Compound & Case & Functional & Remark & Arrhenius activation energy of the reaction from the adsorbed state (250 °C) [eV] & Log10 of the rate constant of the reaction from the adsorbed state in s⁻¹ (250 °C) & Log10 of the reverse rate constant in s⁻¹ (250 °C) & Arrhenius activation energy of desorption of the gaseous product (250 °C) [eV] & Log10 of the rate constant of desorption of the gaseous product in s⁻¹ (250 °C) & Log10 of the forward rate per site in s⁻¹, ignoring the reverse reaction (250 °C) \\
\hline
amorphous SiO2 with 4.1 OH per nm² & reaction O-H* + Ru(EtCp)2 → O-Ru(EtCp)* + EtCpH (Ru(EtCp)2 = bis(ethylcyclopentadienyl)ruthenium) at a full inhibitor layer of benzotriazole (bound by benzotriazole + OH* → C6H4N3* + H2O; 2.1 per nm²), less one molecule per cell,, 1.45 nm² cell, gas at 10 Pa & transition-state theory on HSE06-D3(BJ)//r2SCAN+rVV10 & not checked against measurements; one patch of a glass that a learned potential made; the reference layer relaxed to a lower form; the slab has a lower form; with estimated vibrations & 1.74 & -3.1 & 8.3 & 1.20 & 3.5 & -9.3 \\